According to r²SCAN, Fe5Co2 (P-1) has a bulk modulus K of 196 GPa.